At the CCSD(T)//ωB97X-D3(BJ) level, gaseous Pt(PF3) (name: (trifluorophosphine)platinum) (remark: not checked against measurements) shows an ionisation energy (vertical) of 9.20 eV, an adiabatic ionization potential of 8.85 eV, a vertical electron affinity of 1.14 eV, an adiabatic electron affinity of 1.30 eV and an anion vertical electron detachment energy (VEDE) of 1.52 eV.

At the ωB97M-V//ωB97X-D3(BJ) level, the gas-phase dissociative ionization e⁻ + ZrHCl2 → ZrCl2 + H⁺ + 2 e⁻ (remark: not checked against measurements) shows a thermochemical threshold E_th(0 K) of 16.57 eV.

At the RPBE//rev-vdW-DF2 level, the reaction SiHF2* → SiHF* + F* on Mo/Si-terminated tetragonal MoSi2(110) shows an activation barrier relative to the adsorbed reactant of 0.68 eV.

At the r²SCAN+rVV10 level, a top Zr atom (originally bonded to 6 F) carrying 4 Cl (the surface has 4 F fewer) on glassy ZrF4 (1.39 nm² cell) (remark: a state may be metastable; one site of one small amorphous model) shows a Bader net atomic charge (NAC) of Zr of 2.62 e, a total Bader charge on the ligands of -2.39 e, an outward movement of the Zr atom of 0.10 Å, a bond length from the Zr atom to its nearest bonded surface atom of 2.04 Å and a number of unbroken bonds between the Zr atom and the surface of 3.